First-principles data

Compound & Case & Theory & Remark & Result \\
\hline
bare Cu(111) & reaction Hf(NMe2)4 → Hf(NMe2)3* + NMe2* (Hf(NMe2)4 = tetrakis(dimethylamido)hafnium) at a full inhibitor layer of 1-octanethiol (bound by OctSH → C8H17S* + ½ H2; 6.1 per nm²), 1.48 nm² cell, gas at 10 Pa & transition-state theory on r2SCAN+rVV10 & not checked against measurements; a structure isn't fully relaxed; a surface atom is drawn up, over an unknown barrier; from a constrained structure, not a true saddle; its electronic state is in doubt; the final products' energy is unknown; with estimated vibrations & lg(r_net / s⁻¹) per site, competing pathways excluded, T = 150 °C -50.6; lg(r_net / s⁻¹) per site, competing pathways excluded, T = 250 °C -42.0; lg(r_net / s⁻¹) per site, competing pathways excluded, T = 350 °C -36.1 \\
self-trapped holes (a peroxide at charge +2) in amorphous InGaZnO4 of low density (5.24 g/cm³) & on atoms within a few Å of an O site at the top of the valence band, originally bonded to In at 2.06 Å, In at 2.08 Å, In at 2.09 Å & HSE06 (relaxed in HSE06) & a learned potential made the glass; not checked against measurements, and a related check on crystals missed; one site in one model; includes a lasting rearrangement of the glass & (2+/0) defect level below the bottom of the conduction band 1.62 eV; (2+/1+) defect level below the bottom of the conduction band 0.86 eV; (2+/0) defect level above the top of the valence band 0.79 eV; (2+/1+) defect level above the top of the valence band 1.55 eV \\